a mean-field microkinetic model on optB88-vdW//rev-vdW-DF2 (worse than guessing on published processes) predicts that the WOF₄/CH₃OH thermal ALD process for W on W(110) (doses: 10 Pa for 2 s then 100 Pa for 10 s, with 5 s purges) (remark: this model missed its lab check; saturation is unsure, as dense layers rebuild the surface; no growth of W, with solid C favoured; that may be false, as this functional puts deposition too far uphill) has a net W growth per cycle (100 °C) of 0.00 atoms/nm² and a net W growth per cycle (300 °C) of 0.00 atoms/nm².